[DFT (PBEsol)] Ba3FeBi2O9 (P-3m1), at 1.5 GPa: lowest optical phonon at the zone centre (negative if imaginary) = 27.49 cm⁻¹
[DFT-LDA] rhombohedral KIO3: lowest optical phonon at the zone centre (negative if imaginary) = 103.9 cm⁻¹
[SevenNet-l3i5 (machine-learned potential)] NaAgF6 (R-3): lowest optical phonon at the zone centre (negative if imaginary) = 80.82 cm⁻¹
[DFT (r2SCAN)] SnGe5 (Imm2), +4.5% biaxial strain in the (010) plane: lowest optical phonon at the zone centre (negative if imaginary) = 68.44 cm⁻¹
[DFT (PBEsol)] Ga3BP4 (No. 25): lowest optical phonon at the zone centre (negative if imaginary) = 92.72 cm⁻¹
[vdW-DF-cx] LaBr2 (No. 160): lowest optical phonon at the zone centre (negative if imaginary) = 95.93 cm⁻¹
[SOGGA] KLiO (No. 216): lowest optical phonon at the zone centre (negative if imaginary) = 163.5 cm⁻¹, mean electronic relative permittivity = 3.318, long-wavelength refractive index (mean over directions) = 1.821, birefringence (extraordinary less ordinary index) = 0.000
[DFT (r2SCAN)] Ca2Pb3O8 (No. 12), at 15 GPa: lowest optical phonon at the zone centre (negative if imaginary) = 65.38 cm⁻¹, mean electronic relative permittivity = 4.156, long-wavelength refractive index (mean over directions) = 2.039